Computed values

We ran TM on a Ge atom occupying an Al lattice site (Ge_Al) (5-fold site) in CaPt₄Al₆ [P6̄m2] (1 out of 18) (remark: doubtful: it includes the strain energy of another functional's geometry) and found that its substitution energy is 0.61 eV.

When Ag substituting for Ru in Ta2RuSi2 [C2/m] (1 in 6) is calculated with r2SCAN+D3(BJ)-ATM, the substitution energy is 3.30 eV.

We ran GGA-PBEsol on Ti₃C₂N [C2/m] and found that its DOS near EF (about ±0.4 eV) is 0.261 states/eV per atom.

We ran r²SCAN on a P atom occupying a C lattice site (P_C) (site 1 of 2) in GeSi₁₁C₂ [R3m] (1 out of 6) and found that its substitution energy is -2.01 eV.

We ran HISS+SOC on a two-dimensional (2D) nanosheet of GaBNP [C2/m] (1 layer thick) and found that its CBM depth below vacuum is 3.58 eV.

When a Co atom occupying an As lattice site (Co_As) (3-fold site) in As₂Se₃ (arsenic selenide) [C2/m] (1 out of 12) is calculated with HSE (remark: doubtful: it includes the strain energy of another functional's geometry), the substitution energy is 0.20 eV.

We ran r²SCAN on PbCd4Te5 [I4/m] and found that its volume is 29.4 Å^3/atom.

We ran HSE on the (100) face of SrRuNiSi₂ [I4̄m2] (thickness t = 6.0 Å) and found that its calculated band-gap energy is 0.00 eV.

We ran GGA-PBEsol on an As atom occupying an Al lattice site (As_Al) (11-fold site) in delta-Pd₂Al₃ (1 out of 27) and found that its DOS near EF (about ±0.4 eV) is 0.251 states/eV per atom.

When the (100) face of Ga₅PAs₂Sb₂ [I4̄m2] (thickness t = 6.2 Å) is calculated with r²SCAN, the VBM depth below vacuum is 4.88 eV.

We ran r²SCAN on Ni substituting for Fe (site 2 of 3) in Fe2Co3Ge [P-3m1] (1 in 12) and found that its substitution energy is 0.63 eV.

When a neutral Y-site vacancy (V_Y) in SrYCuS₃ [Cmcm] (36-atom simulation cell, with respect to the elemental phases) is calculated with vdW-DF-cx (remark: doubtful: it includes the strain energy of another functional's geometry), the formation energy is 8.34 eV.

We ran TM on a neutral Sn-site vacancy (V_Sn) in RhPtPdSn [Pmmm] (32-atom simulation cell, with respect to the elemental phases) (remark: doubtful: it includes the strain energy of another functional's geometry) and found that its formation energy is 4.50 eV.

When a Te atom occupying a Se lattice site (Te_Se) (site 2 of 6) in HfZrTaSe₆ [P3m1] (1 out of 24) is calculated with LDA, the DOS near EF (about ±0.4 eV) is 0.322 states/eV per atom.

When a two-dimensional (2D) nanosheet of GaTeSiAs [P3m1] (4 layers thick) is calculated with HSE06+D3 (remark: doubtful), the calculated band-gap energy is 0.70 eV.

We ran vdW-DF3-opt1 on Sb substituting for Bi in Pd2AuBi [Fm-3m] (1 in 8) and found that its DOS near EF (about ±0.4 eV) is 0.379 states/eV per atom.

We ran SOGGA on the (100) face of MgAc₂O₄ [I4/mmm] (thickness t = 7.9 Å) (remark: doubtful: it includes the strain energy of another functional's geometry) and found that its γ_surf is 1.03 J/m².

We ran r²SCAN on neutral C in an interstitial position (Cᵢ) in Sr₂AgGe₂ [C2/m] (30-atom simulation cell, with respect to the elemental phases) (remark: doubtful: it includes the strain energy of another functional's geometry) and found that its formation energy is 1.95 eV.

We ran GGA-PBEsol on a neutral Ba-site vacancy (v_Ba) (12-fold site) in Ba₂V₂O₅ [P4/mmm] (simulation box of 36 atoms) and found that its DOS near EF (about ±0.4 eV) is 0.583 states/eV per atom, its DOS spin polarization near EF is 36.92 %, its net magnetic moment of the simulation cell (spin only) is 10.36 μ_B and its highest spin moment of any atom is 0.985 μ_B.

We ran r2SCAN+SOC on the (110) surface of Zr2AuAg [P4/mmm] (4.3 Å film) (remark: doubtful: it includes the strain energy of another functional's geometry) and found that its γ_surf is 1.47 J/m².

We ran SevenNet-0 (machine-learned potential) on RbGeSbBr₆ [P312] and found that its volume is 40.8 Å^3/atom.

When the (010) face of ScAlGe [Cmcm] (thickness t = 19.6 Å) is calculated with LDA, the workfunction is 3.20 eV.

We ran BEEF-vdW on the (112̄0) face of SrCaZn₂Si₂ [P3̄m1] (thickness t = 4.2 Å) and found that its DOS near EF (about ±0.2 eV) is 0.264 states/eV per atom.

When a Sb atom occupying a Ge lattice site (Sb_Ge) (next to 4 Pt) in Ti₄Pt₃NiGe₄ [Amm2] (1 out of 8) is calculated with r2SCAN+SOC, the substitution energy is 0.89 eV.

We ran HSE on a neutral Fe-site vacancy (V_Fe) (14-fold site) in Fe₆BSi₂ [P31m] (27-atom simulation cell, with respect to the elemental phases) (remark: doubtful: it includes the strain energy of another functional's geometry) and found that its formation energy is 1.45 eV.

We ran HSE on the (010) face of V₅Ru₆Zn [Cmmm] (thickness t = 12.6 Å) (remark: doubtful: it includes the strain energy of another functional's geometry) and found that its γ_surf is 2.90 J/m².

We ran r²SCAN on Au substituting for Pt in PtCu3 [Pm-3m] (1 in 8) and found that its cell length a is 3.689 angstrom, its average nearest-neighbor distance at the 12-coordinate dopant site is 2.628 angstrom and its relative change in volume per atom is 0.504 %.

When Pb substituting for In (next to 2 In and 8 Sb) in In6AsSb5 [P4mm] (1 in 12) is calculated with r²SCAN, the substitution energy is 0.09 eV.

When a Cu atom occupying a Co lattice site (Cu_Co) (next to 6 Co, 2 Ge and 3 Si) in Co₇Ge₃Si [P3m1] (1 out of 21) is calculated with r2SCAN+rVV10 (remark: doubtful: the cells may differ in a second way, such as a distortion that only some of them made, so their differences needn't come from the stated change), the DOS near EF (about ±0.4 eV) is 0.668 states/eV per atom and the DOS spin polarization near EF is -33.59 %.

When Ca₄Ag₂InGa [R3̄m] is calculated with r2SCAN+SOC, the DOS near EF (about ±0.4 eV) is 0.590 states/eV per atom.

When a Si atom occupying a Ru lattice site (Si_Ru) in Ru₂Al₃ [I4/mmm] (1 out of 10) is calculated with r²SCAN, the cell length a is 3.090 angstrom, the cell parameter along the c axis is 14.26 angstrom, the average nearest-neighbor distance at the 14-coordinate dopant site is 2.813 angstrom and the relative change in volume per atom is 0.701 %.

When a vanadium atom occupying a Zr lattice site (8-fold site) in Zr₅Ga₃ [P6₃/mcm] (1 out of 20) is calculated with HSE12s, the DOS near EF (about ±0.4 eV) is 0.682 states/eV per atom.